Calculated properties

When a surface Mg atom (bonded to 5 O, and to N of the adsorbate; 0.2 Å above the adsorbate-free surface's top heavy atom; one of 3 alike) beside intact adsorbed Sn(NMe2)4 on clean MgO(100) (surface coverage 0.71 nm⁻²) is calculated with HSE06 ΔSCF on r²SCAN+rVV10 geometries (remark: its lab check passed, but had no case like this), the EB(Mg 2p3/2) − EB(substrate Mg 2p3/2) is 0.42 eV.